Computed values

Q: What does GGA-PBE give for C substituting for N (1-fold site) in a sheet of BiMoN3 (6.67% C) (remark: doubtful)?
A: The density of states within about 0.4 eV of the Fermi energy is 0.373 states/eV per atom.

Q: What does SevenNet-l3i5 (machine-learned potential) give for a neutral phosphorus monovacancy (site 2 of 2) in orthorhombic MgSiP2O8 in Amm2 (24-atom cell, from the pure elements)?
A: The formation energy E_f is 11.82 eV.

Task: estimate the LDA result for the (010) surface plane of orthorhombic iridium platinum silicide (IrPtSi2) in Pmc2_1 (12.2 Å film).
Answer: work function Φ 4.80 eV

Q: What does LDA give for the (0001) surface plane of C40 VSi2 in P6_222 (4.2 Å film)?
A: The work function Φ is 4.73 eV.
When VSi2 (P6222) is measured, the work function is 3.2 eV (298 K).

Task: estimate the r²SCAN result for a neutral native yttrium interstitial in tetragonal yttrium bismuth oxide (Y2BiO2) in I4/mmm (25-atom cell).
Answer: maximum displacement of a host atom from its unrelaxed position 0.686 Å

Q: What does r²SCAN give for CuPt-ordered GaAlAs2 in R3m?
A: The a is 4.012 Å, the unit cell dimension c is 19.65 Å, the ρ is 4.485 g cm⁻³, the mean nearest-neighbour distance is 2.455 Å and the closest atom–atom distance is 2.453 Å.

Q: What does r²SCAN give for a neutral oxygen monovacancy (4-fold site) in tetragonal SrTiO3 (40-atom cell) (remark: doubtful: the moment doesn't fit the electron count, so bands are partly filled on this k-mesh)?
A: The net spin magnetic moment per cell is 1.576 μ_B and the largest on-site spin moment is 0.162 μ_B.

Task: estimate the r²SCAN result for the (100) surface plane of monoclinic ordered Mg0.8Zn0.2S in C2/m (21.2 Å film) (remark: doubtful: it includes the strain energy of another functional's geometry).
Answer: γ_surf 1.24 J m⁻²

Task: estimate the GGA-PBEsol result for Al substituting for Sn in SiSn in R-3m (12.5% Al) (remark: doubtful).
Answer: density of states within about 0.4 eV of the Fermi energy 0.235 states/eV per atom

Task: estimate the GGA-PBE result for lead on the scandium site (site 1 of 2) in monoclinic yttrium scandium aluminum nitride (Y2Sc2AlN5) in Cm (16.7% Pb).
Answer: a 10.87 Å, unit-cell edge length b 3.296 Å, unit cell dimension c 8.111 Å, ⟨dNN⟩ (dopant site, 6-fold coordination) 2.495 Å and change in cell volume per atom 2.286 %

Task: estimate the r²SCAN result for tellurium on the antimony site (next to 2 Ga and 2 In) in triclinic ordered In0.5Ga0.5Sb in P1 (1 in 18).
Answer: theoretical HOMO-LUMO gap 0.000 eV

Task: estimate the LDA result for a neutral magnesium monovacancy in rhombohedral magnesium nickel oxide (MgNiO2) in R-3m (28-atom cell).
Answer: net spin magnetic moment per cell 12 μ_B and largest on-site spin moment 1.483 μ_B